Calculations on orthorhombic HgCa2F6 (space group Immm) (under biaxial strain of +2.4% in the (001) plane, other dimensions fixed) with DFT-HSE06 yield a computed smallest direct gap of 5.035 eV.
With optB88-vdW, we obtain for TaNiGa (space group F-43m) (+1% biaxial strain in the (001) plane) a computed smallest direct gap of 0.162 eV.
Calculations on orthorhombic magnesium sulphate (MgSO4) (space group Pmn2_1) with r²SCAN+D4 yield a computed smallest direct gap of 6.895 eV.
Calculations on monoclinic Ga4BAs3Sb2 (space group Cm) with GW (G₀W₀@HSE06) yield a computed smallest direct gap of 1.343 eV.
With LC-ωPBE, we obtain for SrCdH2O2F2 (space group Pm) a computed smallest direct gap of 10.56 eV.
With DFT-PBEsol, we obtain for monoclinic BiKO2 (space group C2/c) (+3% (010) biaxial strain) a computed smallest direct gap of 1.673 eV.
With DFT-HSE06, we obtain for monoclinic calcium pyroantimonate (Ca2Sb2O7) (space group C2/m) a computed smallest direct gap of 4.505 eV.
Calculations on rhombohedral bismuth indate (BiInO3) (space group R3c) with evGW@r²SCAN yield a computed smallest direct gap of 4.760 eV.